Computed values

| Formula | Symmetry | System | Method | Remark | Result | expt. |
|---|---|---|---|---|---|---|
| ZnLi2SiS4 | Pmn21, no. 31 | - | PBEsol | - | shear modulus (Hill average) 19.44 GPa; Young's modulus (Hill average) 51.32 GPa; Poisson's ratio (Hill average) 0.320; longitudinal speed of sound in a polycrystal 5.337 km/s; transverse speed of sound in a polycrystal 2.747 km/s | - |
| Au2ZnSiS4 | I-42m, no. 121 | - | RS-DDH | - | computed band gap 1.30 eV | - |
| AlGa4As5 | R3m, no. 160 | - | rev-vdW-DF2 | doubtful: it includes the strain energy of another functional's geometry | formation energy -0.34 eV per atom | - |
| Fe5Ni | P4/mmm | - | optB88-vdW | not the ground state | magnetic moment 2.11 μB per atom | - |
| Mg3Zn4O7 | R3m, no. 160 | +3% biaxial strain in the (0001) plane, other dimensions held | HSE06 | - | computed smallest direct gap 2.859 eV | - |
| WMoO6 | R3m, no. 160 | - | MACE-MPA-0 (machine-learned potential) | - | volume 14.6 Å³ per atom | - |
| Ti2Zr2BiSb | Cmcm, no. 63 | - | r²SCAN | - | density of states within about 0.4 eV of the Fermi level 0.936 states/eV per atom; highest zone-centre vibration of the computed cell 257.0 cm⁻¹ | - |
| SbAsTeSe2 | Cm, no. 8 | - | rVV10 | without LO-TO splitting | highest zone-center phonon 212 cm⁻¹ | - |
| Si2Ge3C | Imm2, no. 44 | +0.75% shear strain between [010] and [100] | r²SCAN | - | density of states within about 0.2 eV of the Fermi level 0.025 states/eV per atom; energy relative to the unstrained cell 0.181 meV/atom; shear stress 0.433 GPa | - |
| Ca2Ag3Au | R-3m, no. 166 | - | PBEsol | - | bulk modulus 72 GPa | - |
| As2S2Se | R3m, no. 160 | - | rev-vdW-DF2 | - | shear modulus (Hill average) 26.91 GPa; Young's modulus (Hill average) 66.18 GPa; elastic constant C11 120.6 GPa; elastic constant C12 30.96 GPa; elastic constant C13 19.89 GPa | - |
| V3NbRu2 | P4/mmm, no. 123 | - | SG4 | - | density of states within about 0.2 eV of the Fermi level 1.116 states/eV per atom | - |
| V4N | Cmmm, no. 65 | - | PBEsol | doubtful: it relaxed to a cell whose proportions differ from the given one's by over 8% | bulk modulus 239 GPa | - |
| Pb3CdTe2S2 | Pmmm, no. 47 | - | GAM | doubtful | hole mass (harmonic mean over directions) 0.132 m_e | - |
| BaLaIn2 | P4/mmm | - | HSE06 | - | volume 34.8 Å³ per atom | - |
| In4BiSb3 | I4mm, no. 107 | at 0.5 GPa | HSE06 | - | volume 29.0 Å³ per atom | - |
| LaNiCuSi2 | I-4m2, no. 119 | - | BLYP | - | formation energy -0.56 eV per atom | - |
| Cs2HfCl4Br2 | C2/m, no. 12 | - | PBEsol | doubtful | hole mass (harmonic mean over directions) 2.620 m_e | - |
| CrVO4-type AlPO4 | - | - | HSE06 | - | computed band gap 7.24 eV | AlPO4 (phase not stated): optical gap = 8.1 eV |
| scheelite-type LuVO4 | I41/a | - | TASK | - | computed smallest direct gap 3.282 eV | LuVO4 (I41/amd): band gap = 3.8 eV (single crystal) |
| CuAu4Sn | C2/m, no. 12 | - | PBEsol | doubtful: the cells may differ in a second way, such as a distortion that only some of them made, so their differences needn't come from the stated change | mean distance from Cu to its 12 nearest neighbours 2.871 Å; mean distance from Au to its 12 nearest neighbours 2.928 Å | - |
| Ti2AlO | P63/mmc, no. 194 | - | MACE-MPA-0 (machine-learned potential) | - | shear modulus (Hill average) 85.43 GPa; Young's modulus (Hill average) 219.0 GPa; elastic constant C11 244.6 GPa; elastic constant C12 103.4 GPa; elastic constant C13 129.9 GPa; elastic constant C33 307.9 GPa | - |
| Sc3NiAl5 | P-62m, no. 189 | - | HSE06 | - | elastic constant C33 167.7 GPa; elastic constant C44 97.87 GPa; Poisson's ratio (Hill average) 0.193; longitudinal speed of sound in a polycrystal 7.583 km/s; transverse speed of sound in a polycrystal 4.678 km/s; elastic Debye temperature 590.8 K | - |
| AgPt | P4/mmm | 1 + 1 superlattice | PBEsol | - | resistivity from phonons at 300 K (in the basal plane) 5.788 μΩ cm; resistivity from phonons at 300 K (along c) 8.650 μΩ cm; electron-phonon coupling constant λ 0.292; electrons' mean free path at 300 K 16.02 nm | - |